DFT results

Calculations on Li2USnCl8 (space group P-1) with r2SCAN+U yield a main component Vzz of the EFG tensor at Li of 0.068 ×10²¹ V/m², a Li quadrupolar asymmetry parameter ηQ of 0.24, a magnitude of CQ(Li) of 0.066 MHz, a frequency of the uppermost Li NQR line of 0.033 MHz, a main component Vzz of the EFG tensor at Sn of -9.38 ×10²¹ V/m² and a Sn quadrupolar asymmetry parameter ηQ of 0.55. With r2SCAN meta-GGA, we obtain for EuCoSiN (space group P4/nmm, No. 129) a main component Vzz of the EFG tensor at N of 0.09 ×10²¹ V/m², a N quadrupolar asymmetry parameter ηQ of 0.00, a magnitude of CQ(N) of 0.044 MHz and a frequency of the uppermost N NQR line of 0.033 MHz. Calculations on KTlCoI4 (potassium thallium cobalt iodide) (space group P21/m, No. 11) with r2SCAN+U+rVV10 yield a main component Vzz of the EFG tensor at K of 0.75 ×10²¹ V/m², a K quadrupolar asymmetry parameter ηQ of 0.73, a magnitude of CQ(K) of 1.09 MHz, a frequency of the uppermost K NQR line of 0.591 MHz, a main component Vzz of the EFG tensor at Tl of -4.07 ×10²¹ V/m² and a Tl quadrupolar asymmetry parameter ηQ of 0.54. Calculations on the Hf-Cu-Au compound HfCu2Au (space group Pmmn, No. 59) with r2SCAN meta-GGA yield a main component Vzz of the EFG tensor at Hf of 8.23 ×10²¹ V/m², a Hf quadrupolar asymmetry parameter ηQ of 0.61, a magnitude of CQ(Hf) of 670 MHz, a frequency of the uppermost Hf NQR line of 138 MHz, a main component Vzz of the EFG tensor at Cu of 1.60 ×10²¹ V/m² and a Cu quadrupolar asymmetry parameter ηQ of 0.43. Calculations on SrRhSi (space group P4/nmm) with r2SCAN+rVV10 yield a main component Vzz of the EFG tensor at Sr of -4.12 ×10²¹ V/m², a Sr quadrupolar asymmetry parameter ηQ of 0.00, a magnitude of CQ(Sr) of 30.4 MHz, a frequency of the uppermost Sr NQR line of 5.07 MHz, a main component Vzz of the EFG tensor at Rh of 1.05 ×10²¹ V/m² and a Rh quadrupolar asymmetry parameter ηQ of 0.00. Calculations on NaTlMnCl4 (sodium thallium manganese chloride) (space group P21/m, No. 11) with r2SCAN+U+rVV10 yield a main component Vzz of the EFG tensor at Mn of -1.85 ×10²¹ V/m², a Mn quadrupolar asymmetry parameter ηQ of 0.98, a magnitude of CQ(Mn) of 14.8 MHz and a frequency of the uppermost Mn NQR line of 3.93 MHz. With r2SCAN meta-GGA, we obtain for Zr5Si2As2 (space group Cmce, No. 64) a main component Vzz of the EFG tensor at Si of 2.39 ×10²¹ V/m², a Si quadrupolar asymmetry parameter ηQ of 0.25, a main component Vzz of the EFG tensor at As of 3.78 ×10²¹ V/m², an As quadrupolar asymmetry parameter ηQ of 0.65, a magnitude of CQ(As) of 28.4 MHz and a frequency of the uppermost As NQR line of 15.2 MHz. With r2SCAN meta-GGA, we obtain for the Nb-Pd-Sn compound Nb2PdSn (space group P21/m, No. 11) a main component Vzz of the EFG tensor at Pd of 4.80 ×10²¹ V/m², a Pd quadrupolar asymmetry parameter ηQ of 0.86, a magnitude of CQ(Pd) of 76.6 MHz, a frequency of the uppermost Pd NQR line of 20.7 MHz, a main component Vzz of the EFG tensor at Sn of -13.6 ×10²¹ V/m² and a Sn quadrupolar asymmetry parameter ηQ of 0.52. With r2SCAN meta-GGA, we obtain for US2O9 (space group P-1) a main component Vzz of the EFG tensor at U of 91.2 ×10²¹ V/m² and a U quadrupolar asymmetry parameter ηQ of 0.11. With r2SCAN meta-GGA, we obtain for Ca4InSi (calcium indium silicide) (space group C2/c, No. 15) a main component Vzz of the EFG tensor at In of 9.68 ×10²¹ V/m², an In quadrupolar asymmetry parameter ηQ of 0.99, a magnitude of CQ(In) of 181 MHz, a frequency of the uppermost In NQR line of 27.6 MHz, a main component Vzz of the EFG tensor at Si of 7.12 ×10²¹ V/m² and a Si quadrupolar asymmetry parameter ηQ of 0.11. With r2SCAN meta-GGA, we obtain for AgZnF4 (space group P21/c) a main component Vzz of the EFG tensor at Ag of -15.5 ×10²¹ V/m², an Ag quadrupolar asymmetry parameter ηQ of 0.81, a main component Vzz of the EFG tensor at Zn of -1.99 ×10²¹ V/m², a Zn quadrupolar asymmetry parameter ηQ of 0.24, a magnitude of CQ(Zn) of 5.86 MHz and a frequency of the uppermost Zn NQR line of 1.74 MHz. With r2SCAN meta-GGA, we obtain for CaIn2N2 (calcium indium nitride) (space group R-3m, No. 166) a main component Vzz of the EFG tensor at Ca of -0.75 ×10²¹ V/m², a Ca quadrupolar asymmetry parameter ηQ of 0.00, a magnitude of CQ(Ca) of 0.739 MHz, a frequency of the uppermost Ca NQR line of 0.158 MHz, a main component Vzz of the EFG tensor at In of -2.64 ×10²¹ V/m² and an In quadrupolar asymmetry parameter ηQ of 0.00. With r2SCAN meta-GGA, we obtain for the Sc-Ni-Zn compound ScNi4Zn8 (space group I4/mmm, No. 139) a main component Vzz of the EFG tensor at Sc of 2.22 ×10²¹ V/m², a Sc quadrupolar asymmetry parameter ηQ of 0.00, a magnitude of CQ(Sc) of 11.8 MHz, a frequency of the uppermost Sc NQR line of 2.53 MHz, a main component Vzz of the EFG tensor at Ni of -2.60 ×10²¹ V/m² and a Ni quadrupolar asymmetry parameter ηQ of 0.16. With r2SCAN meta-GGA, we obtain for the Li-Nd-Bi compound Li3NdBi2 (space group P-3m1, No. 164) a main component Vzz of the EFG tensor at Bi of 2.70 ×10²¹ V/m², a Bi quadrupolar asymmetry parameter ηQ of 0.00, a magnitude of CQ(Bi) of 27.6 MHz and a frequency of the uppermost Bi NQR line of 4.59 MHz. With r2SCAN meta-GGA, we obtain for Cs2GaH3P4O14 (space group P21/c, No. 14) a main component Vzz of the EFG tensor at Cs of -5.00 ×10²¹ V/m², a Cs quadrupolar asymmetry parameter ηQ of 0.32, a magnitude of CQ(Cs) of 0.414 MHz, a frequency of the uppermost Cs NQR line of 0.088 MHz, a main component Vzz of the EFG tensor at Ga of 1.32 ×10²¹ V/m² and a Ga quadrupolar asymmetry parameter ηQ of 0.45. Calculations on the Sr-Zn-Al compound SrZn11Al (space group C2/m, No. 12) with r2SCAN meta-GGA yield a main component Vzz of the EFG tensor at Sr of 1.35 ×10²¹ V/m², a Sr quadrupolar asymmetry parameter ηQ of 0.24, a magnitude of CQ(Sr) of 9.95 MHz, a frequency of the uppermost Sr NQR line of 1.65 MHz, a main component Vzz of the EFG tensor at Al of 0.54 ×10²¹ V/m² and an Al quadrupolar asymmetry parameter ηQ of 0.96. With r2SCAN+U, we obtain for Li2MoO3 (space group C2/m) a main component Vzz of the EFG tensor at Mo of -7.51 ×10²¹ V/m², a Mo quadrupolar asymmetry parameter ηQ of 0.06, a magnitude of CQ(Mo) of 3.99 MHz and a frequency of the uppermost Mo NQR line of 1.20 MHz. Calculations on the Pd-Ag-Au compound PdAg5Au6 (space group C2/m, No. 12) with r2SCAN meta-GGA yield a main component Vzz of the EFG tensor at Pd of -2.38 ×10²¹ V/m², a Pd quadrupolar asymmetry parameter ηQ of 0.01, a magnitude of CQ(Pd) of 38.0 MHz and a frequency of the uppermost Pd NQR line of 11.4 MHz. Calculations on SrFeNiAs2 (strontium iron nickel arsenide) (space group I-4m2, No. 119) with r2SCAN meta-GGA yield a main component Vzz of the EFG tensor at Sr of -1.36 ×10²¹ V/m², a Sr quadrupolar asymmetry parameter ηQ of 0.18, a magnitude of CQ(Sr) of 10.0 MHz, a frequency of the uppermost Sr NQR line of 1.67 MHz, a main component Vzz of the EFG tensor at Fe of 2.34 ×10²¹ V/m² and a Fe quadrupolar asymmetry parameter ηQ of 0.06. Calculations on Sc2Ni3Si5 (space group Ibam) with r2SCAN meta-GGA yield a main component Vzz of the EFG tensor at Sc of 1.69 ×10²¹ V/m², a Sc quadrupolar asymmetry parameter ηQ of 0.96, a magnitude of CQ(Sc) of 9.00 MHz and a frequency of the uppermost Sc NQR line of 1.74 MHz. Calculations on Mg(VO)2(PO4)2 (space group C2/m, No. 12) with r2SCAN+U yield a main component Vzz of the EFG tensor at Mg of -0.96 ×10²¹ V/m², a Mg quadrupolar asymmetry parameter ηQ of 0.29, a magnitude of CQ(Mg) of 4.62 MHz, a frequency of the uppermost Mg NQR line of 1.36 MHz, a main component Vzz of the EFG tensor at V of 11.1 ×10²¹ V/m² and a V quadrupolar asymmetry parameter ηQ of 0.06. Calculations on C7H24NNaO5S2 (space group P-1, No. 2) with r2SCAN+rVV10 yield a main component Vzz of the EFG tensor at Na of -0.156 ×10²¹ V/m², a Na quadrupolar asymmetry parameter ηQ of 0.23, a magnitude of CQ(Na) of 0.391 MHz, a frequency of the uppermost Na NQR line of 0.197 MHz, a main component Vzz of the EFG tensor at N of -7.29 ×10²¹ V/m² and a N quadrupolar asymmetry parameter ηQ of 0.10. Calculations on Li2PbHfF8 (lithium lead hafnium fluoride) (space group I-4, No. 82) with r2SCAN meta-GGA yield a main component Vzz of the EFG tensor at Pb of -3.01 ×10²¹ V/m², a Pb quadrupolar asymmetry parameter ηQ of 0.00, a main component Vzz of the EFG tensor at Hf of 1.32 ×10²¹ V/m², a Hf quadrupolar asymmetry parameter ηQ of 0.00, a magnitude of CQ(Hf) of 108 MHz and a frequency of the uppermost Hf NQR line of 23.1 MHz. Calculations on Ni4GeB (space group C2/c, No. 15) with r2SCAN meta-GGA yield a main component Vzz of the EFG tensor at Ge of 5.63 ×10²¹ V/m², a Ge quadrupolar asymmetry parameter ηQ of 0.45, a magnitude of CQ(Ge) of 26.7 MHz, a frequency of the uppermost Ge NQR line of 4.37 MHz, a main component Vzz of the EFG tensor at B of 0.80 ×10²¹ V/m² and a B quadrupolar asymmetry parameter ηQ of 0.77. With r2SCAN meta-GGA, we obtain for AgNiTe2 (silver nickel telluride) (space group R-3m, No. 166) a main component Vzz of the EFG tensor at Te of 1.22 ×10²¹ V/m² and a Te quadrupolar asymmetry parameter ηQ of 0.00. With r2SCAN meta-GGA, we obtain for Tb2GeB2O8 (space group Pbcn, No. 60) a main component Vzz of the EFG tensor at Ge of -6.09 ×10²¹ V/m², a Ge quadrupolar asymmetry parameter ηQ of 0.46, a magnitude of CQ(Ge) of 28.8 MHz, a frequency of the uppermost Ge NQR line of 4.72 MHz, a main component Vzz of the EFG tensor at B of -0.59 ×10²¹ V/m² and a B quadrupolar asymmetry parameter ηQ of 0.30. With r2SCAN meta-GGA, we obtain for K3RuO3 (potassium ruthenium oxide) (space group Cmcm, No. 63) a main component Vzz of the EFG tensor at Ru of -20.1 ×10²¹ V/m², a Ru quadrupolar asymmetry parameter ηQ of 0.41, a magnitude of CQ(Ru) of 223 MHz and a frequency of the uppermost Ru NQR line of 65.0 MHz. Calculations on Sr2Rh6P5 (space group I4/mmm) with r2SCAN meta-GGA yield a main component Vzz of the EFG tensor at Sr of -2.86 ×10²¹ V/m², a Sr quadrupolar asymmetry parameter ηQ of 0.00, a magnitude of CQ(Sr) of 21.1 MHz and a frequency of the uppermost Sr NQR line of 3.51 MHz. Calculations on the Ca-Mg-Ni compound Ca3MgNi14 (space group R3m, No. 160) with r2SCAN meta-GGA yield a main component Vzz of the EFG tensor at Mg of 0.38 ×10²¹ V/m², a Mg quadrupolar asymmetry parameter ηQ of 0.00, a magnitude of CQ(Mg) of 1.84 MHz and a frequency of the uppermost Mg NQR line of 0.553 MHz. With r2SCAN meta-GGA, we obtain for the Hf-Zr-In compound Hf2ZrIn3 (space group Cmmm, No. 65) a main component Vzz of the EFG tensor at Hf of 15.3 ×10²¹ V/m², a Hf quadrupolar asymmetry parameter ηQ of 0.02, a magnitude of CQ(Hf) of 1243 MHz, a frequency of the uppermost Hf NQR line of 266 MHz, a main component Vzz of the EFG tensor at Zr of 5.56 ×10²¹ V/m² and a Zr quadrupolar asymmetry parameter ηQ of 0.07. Calculations on BaAcGaS4 (barium actinium gallium sulfide) (space group P21/m, No. 11) with r2SCAN+rVV10 yield a main component Vzz of the EFG tensor at Ba of -4.53 ×10²¹ V/m², a Ba quadrupolar asymmetry parameter ηQ of 0.67, a magnitude of CQ(Ba) of 25.9 MHz, a frequency of the uppermost Ba NQR line of 13.9 MHz, a main component Vzz of the EFG tensor at Ga of -1.56 ×10²¹ V/m² and a Ga quadrupolar asymmetry parameter ηQ of 0.86. With r2SCAN+rVV10, we obtain for RbBiCdTe3 (space group P21/m) a main component Vzz of the EFG tensor at Rb of -0.44 ×10²¹ V/m², a Rb quadrupolar asymmetry parameter ηQ of 0.77, a magnitude of CQ(Rb) of 1.43 MHz, a frequency of the uppermost Rb NQR line of 0.780 MHz, a main component Vzz of the EFG tensor at Bi of -10.8 ×10²¹ V/m² and a Bi quadrupolar asymmetry parameter ηQ of 0.02.